DFT results

NiTi$_{2}$O$_{5}$ in Cmcm, orthorhombic, (001)-oriented surface, 9.8 Å film | HSE06 | surface energy 1.25 J/m²
YPd$_{2}$Au$_{8}$ in C2/m, monoclinic, (100)-oriented surface, 7.2 Å film | HSE06 (remark: doubtful) | density of states within about 0.2 eV of the Fermi level 0.293 states/eV per atom
Mn3Al9Si in P63/mmc, Ga substituting for Al (13-fold site), 1 in 18 | SOGGA11 (remark: doubtful: the moment doesn't fit the electron count, so bands are partly filled on this k-mesh) | net spin moment of the cell 5.033 μB | largest spin moment on one atom 1.005 μB
Ta$_{3}$TiC$_{4}$ in R$\bar{3}$m, rhombohedral | r2SCAN | calculated band gap 0.00 eV
TaPt in P4/nmm, tetragonal, (110)-oriented surface, 14.2 Å film | r2SCAN | work function 4.79 eV
TiTaSn in I4/mmm, (001) surface, 21.9 Å film | PET-OMAD-S (machine-learned potential) | surface energy 0.85 J/m²
Rh$_{5}$PtAl$_{6}$ in C2/m, monoclinic, Pb dopant on an Al site (next to 6 Al, 2 Pt and 6 Rh), 1 in 18 | r2SCAN+SOC | density of states within about 0.4 eV of the Fermi level 0.282 states/eV per atom
ScRh$_{2}$NiB in P4/mmm, tetragonal, neutral missing Sc atom, 30-atom cell, from the pure elements | PBEsol | formation energy 5.66 eV
Ge$_{3}$C in R$\bar{3}$m, rhombohedral, (11$\bar{2}$0)-oriented surface, 5.4 Å film | r2SCAN | density of states within about 0.2 eV of the Fermi level 0.127 states/eV per atom
ordered Ga$_{0.625}$Al$_{0.375}$Sb in Cmm2, orthorhombic, Si dopant on a Sb site (next to 3 Al and 1 Ga), 1 in 16 | PBEsol | substitution energy 0.85 eV
AgCu$_{7}$ in I4/mmm, tetragonal, (100)-oriented surface, 7.3 Å film | r2SCAN | surface energy 1.58 J/m²
Mg$_{2}$CrCo$_{3}$S$_{8}$ in R$\bar{3}$m, rhombohedral, neutral missing Mg atom, 28-atom cell | r2SCAN+rVV10 (remark: not the ground state) | net spin moment of the cell 4 μB | largest spin moment on one atom 2.804 μB
MgAgCu$_{2}$ in I$\bar{4}$m2, tetragonal, (100)-oriented surface, 5.8 Å film | PBEsol | surface energy 1.31 J/m²
beryllium telluride in P4$_{2}$/mnm, tetragonal, Bi dopant on a Te site, 1 in 16 | PBEsol | calculated widest gap near the Fermi level 1.395 eV | calculated gap between filled and empty levels 0.000 eV; vs experimental value: undoped BeTe (F-43m): band gap 2.8 eV (indirect)
silver antimony sulfide in Pnma, orthorhombic, (100)-oriented surface, 12.3 Å film | HSE06 | mean distance to the nearest neighbour 2.501 Å | distance between the film's outermost nuclei 10.76 Å | shortest distance between two atoms 2.402 Å
PtNi$_{2}$CuAl$_{4}$ in P4mm, tetragonal | PBEsol | lowest optical phonon at the zone centre (negative if imaginary) 74.08 cm⁻¹
NaBa3Ru2O9 in P63/mmc | HSE06 (remark: not the ground state; doubtful: it includes the strain energy of another functional's geometry) | formation energy -1.88 eV per atom
Zr$_{5}$In in Cmmm, orthorhombic | N12 | density of states within about 0.2 eV of the Fermi level 1.199 states/eV per atom
Ba$_{3}$In$_{5}$ in P6$_{3}$/mmc, hexagonal | HSE06 | density of states within about 0.4 eV of the Fermi level 0.424 states/eV per atom
In$_{3}$AlN$_{3}$As in Pm, monoclinic, neutral antisite In on the Al sublattice, 32-atom cell | r2SCAN+rVV10 | density of states within about 0.4 eV of the Fermi level 0.108 states/eV per atom
PdTeI in P4$_{2}$/mmc, tetragonal, (001)-oriented surface, 8.4 Å film | WC | density of states within about 0.2 eV of the Fermi level 0.578 states/eV per atom
ordered Hf$_{0.5}$Ti$_{0.5}$S$_{2}$ in P2$_{1}$, monoclinic, (100)-oriented surface, 11.6 Å film | LDA | electron affinity 5.73 eV
B8 aluminum phosphide, (10$\bar{1}$0)-oriented surface, 9.3 Å film | PET-OMat-S (machine-learned potential) | surface energy 0.88 J/m²
Al$_{7}$P$_{3}$AsSb$_{3}$ in R3m, rhombohedral, S dopant on a P site (site 2 of 3), 1 in 9 | PBEsol (remark: doubtful: it relaxed to a cell whose proportions differ from the given one's by over 8%) | net spin moment of the cell 0.345 μB | largest spin moment on one atom 0.011 μB